Simulation summary

r²SCAN+U run on rubidium manganese fluoride (Rb4MnF6) in R-3c finished: manganese site moment = 4.28 μ_B, fluorine site moment = 0.03 μ_B
DFT-r2SCAN run on intermetallic Ti2CuAl in P4/mmm finished: titanium site moment = 0.69 μ_B, copper site moment = 0.05 μ_B
r²SCAN+U+rVV10 run on rubidium bismuth copper chloride (RbBiCuCl6) in C2 finished: copper site moment = 0.61 μ_B
r²SCAN+U run on cesium rubidium plutonium fluoride (Cs2RbPu3F12) in R-3m finished: plutonium site moment = 4.31 μ_B
DFT-r2SCAN run on intermetallic HfFe4Pt in F-43m finished: hafnium site moment = -0.43 μ_B, iron site moment = 2.63 μ_B, platinum site moment = 0.33 μ_B
r²SCAN+rVV10 run on sodium magnesium neptunium bromide (NaMgNpBr6) in P-31c finished: neptunium site moment = 3.76 μ_B
r²SCAN+U run on barium manganese chromium oxide (BaMnCr2O8) in P-3m1 finished: manganese site moment = 4.09 μ_B, chromium site moment = 0.15 μ_B
r²SCAN+U run on sodium strontium uranium oxide (Na3Sr2UO6) in C2/m finished: uranium site moment = 0.90 μ_B